Computed values

## TlInS (Cmcm), -2.4% biaxial strain in the (001) plane, other dimensions held
HSE results
calculated bandgap: 0.00 eV

## CsKSn2O3 (C2)
WC results
calculated bandgap: 1.39 eV

## trigonal In₃Ga₃P₄Sb₂ (No. 156)
HISS+SOC results
remark: doubtful: so small a gap may close between the k-points
calculated bandgap: 0.03 eV

## tetragonal SrZn₂PtGe (No. 107), in the SrMg₂PtGe lattice
HSE results
calculated bandgap: 0.00 eV

## orthorhombic TaNb₂Pd₆Al₃ (No. 65)
HSE results
calculated bandgap: 0.00 eV

## orthorhombic Ga₂AlNP₂ (No. 44)
LDA (VWN) results
calculated bandgap: 0.34 eV

## trigonal BaCdO₂ (No. 152)
optPBE-vdW results
calculated bandgap: 1.64 eV

## monoclinic La₃NOS₂ (No. 12), under +2.25% shear between [100] and [010]
HSE results
calculated bandgap: 2.93 eV